Computed values

PBEsol on HSE06 geometries predicts that a Si dangling bond (backed by two O and one Si) with added F (charge 0; 1.7 Å into the amorphous SiO2 from the interface; nearest its centre are F at 0.8 Å, Si at 0.8 Å and O at 2.0 Å) in a stack of SiO₂-covered Si(110) (remark: atoms' shifts narrowly missed their lab check; one small model of the interface) has a mean initial-state Si 2p core-level shift (CLS) in binding energy due to the defect for 2 atoms at 3.5 Å from its centre (lower in value of 2 inequivalent sets there) of 0.03 eV, a defect-induced Si 2p core-level binding energy shift (initial-state approximation, single atom at 3.5 Å from the defect centre, higher-valued of 2 groups there) of 0.07 eV, an initial-state contribution to the defect-induced Si 2p binding-energy shift of an atom 3.6 Å from the defect's center of 0.03 eV, an initial-state contribution to the defect-induced O 1s binding-energy shift of an atom 3.7 Å from the defect's center of -0.10 eV, an initial-state contribution to the defect-induced Si 2p binding-energy shift of an atom 3.7 Å from the defect's center of -0.07 eV and an initial-state contribution to the defect-induced O 1s binding-energy shift of an atom 3.9 Å from the defect's center of -0.08 eV.